Computed values

DD-RSH-CAM gives a B_Ge center in Ge a closest boron–germanium distance, charge state -1 of 2.16 Å and a distance of the B atom from the lattice site, charge -1 of 0.04 Å.